| formula | space group | theory | average K-site bond length (11 nearest neighbors) [Å] |
|---|---|---|---|
| KSb2 | C2/m | DFT-r2SCAN | 3.896 |